Within r2SCAN+D3(BJ), C9H6FNO3Se (space group P-1) (on the lattice of C9H6FNO3S) (remark: doubtful) is found to have an effective mass of electrons of 3.13 m_0.